Computed values

According to r2SCAN+rVV10//rev-vdW-DF2, Ru(CO)<sub>2</sub> adsorbed on the Ru (0001) facet (remark: the same calculation in rev-vdW-DF2 missed its lab check) has a formation energy (against Ru(s), CH4(g), H2O(g) and H2(g)) of 3.03 eV. According to HSE06 (relaxed in HSE06), a-InGaZnO<sub>4</sub>:F_i (site occupied as fluoride at defect charge -1, F lying 1.93 Å from one Ga and 2.01 and 2.29 Å from two Zn cations, electron chemical potential at the CBM, ½F<sub>2</sub> reference state) (remark: a learned potential made the glass; not checked against measurements; one site in one model) has a formation energy (charge -1) of -3.53 eV. At the rev-vdW-DF2 level, tailed-C7 adsorbed on Mo(321) (tailed-C7: a ring of six bare carbon atoms with a seventh on it) (remark: this method missed its lab check) shows a formation energy (against CH4(g) and H2(g)) of 8.83 eV.